Simulation summary

Task: estimate the binary-encounter-Bethe (BEB) theory on Hartree-Fock orbitals with an ωB97M-V threshold result for gaseous Ta(NtBu)(NEtMe)3 (name: (tert-butylimido)tris(ethylmethylamido)tantalum (TBTEMT)) (remark: not checked against measurements; Hartree-Fock's electronic state may differ from DFT's).
Answer: peak value of the total electron ionisation cross-section Q_ion 47.8 Å² and energy of the electron-impact ionisation cross-section maximum 76 eV